Simulation summary

formula  space group  case  functional  calculated band gap Eg [eV]
Zr3PO  R-3  -  PBEsol  0.00
TiMoHfO9  P4mm  on the lattice of TiMoIrO9  HISS  0.00